Calculated properties

compound & symmetry & case & method & remark & result & experimental value \\
\hline
NaBaGaF$_6$ & P312 & Cd substituting for Na, 1 out of 6 & HSEsol & - & computed largest gap near E$_F$ 5.724 eV; computed energy of the lowest unoccupied state relative to the highest occupied state 1.249 eV; net spin magnetic moment per cell 1 Bohr magnetons; highest spin moment of any atom 0.291 Bohr magnetons & - \\
SrO$_2$ & Cmcm & Lu substituting for Sr, 1 out of 12 & HSE06 & doubtful & computed largest gap near E$_F$ 2.930 eV & - \\
Sr4GeTeI2 & P2/m & - & r²SCAN+D3(BJ) & - & computed largest gap near E$_F$ 0.317 eV; computed energy of the lowest unoccupied state relative to the highest occupied state 0.317 eV & - \\
MoO3 & P1 & neutral Mo vacancy (site 1 of 4), 32-atom cell & LAK & doubtful & computed largest gap near E$_F$ 1.256 eV & undoped MoO3 (Pnma): band gap 2.9 eV (crystalline) \\
OsGa$_2$ & Fddd & - & HSE06 & - & computed largest gap near E$_F$ 1.285 eV; computed energy of the lowest unoccupied state relative to the highest occupied state 1.285 eV & - \\
NaLiBe$_2$As$_2$ & P$\bar{3}$m1 & neutral missing Na atom, simulation box of 54 atoms & rMS-RPBEl & - & computed largest gap near E$_F$ 1.716 eV; computed energy of the lowest unoccupied state relative to the highest occupied state 0.000 eV & - \\
MgCd$_6$ZnSe$_8$ & P$\bar{4}$2m & neutral missing Cd atom (site 2 of 3), simulation box of 32 atoms & PBEsol & doubtful: the moment doesn't fit the electron count, so bands are partly filled on this k-mesh & computed largest gap near E$_F$ 0.879 eV; computed energy of the lowest unoccupied state relative to the highest occupied state 0.000 eV & - \\
Y$_2$MnS$_4$ & Cmc2$_1$ & neutral missing Y atom (7-fold site), simulation box of 28 atoms & r²SCAN+rVV10 & not the ground state & computed largest gap near E$_F$ 0.300 eV; computed energy of the lowest unoccupied state relative to the highest occupied state 0.000 eV & - \\
wurtzite-stannite MgCu$_2$SiSe$_4$ & - & - & optB88-vdW & - & computed largest gap near E$_F$ 0.845 eV; computed energy of the lowest unoccupied state relative to the highest occupied state 0.845 eV & - \\
SrZrO3 & C2/m & neutral Zr vacancy, 40-atom cell & HSE06 & - & computed largest gap near E$_F$ 2.767 eV; computed energy of the lowest unoccupied state relative to the highest occupied state 0.698 eV; net spin magnetic moment per cell 4 Bohr magnetons; highest spin moment of any atom 0.920 Bohr magnetons & - \\
InFeB$_2$O$_6$ & R$\bar{3}$ & Pb substituting for In, 1 out of 4 & r²SCAN+rVV10 & not the ground state & computed largest gap near E$_F$ 0.281 eV; computed energy of the lowest unoccupied state relative to the highest occupied state 0.281 eV & - \\
wolframite InNbO$_4$ & - & Cr substituting for In, 1 out of 4 & r²SCAN+rVV10 & - & computed largest gap near E$_F$ 2.518 eV; computed energy of the lowest unoccupied state relative to the highest occupied state 2.518 eV & - \\